- ZrTiSi₂O₈ (space group I4̄, #82): HSE06 (remark: doubtful: it includes the strain energy of another functional's geometry) energy of mixing from ZrSiO4 and TiSiO4 in the I41/a structure 19.51 meV/atom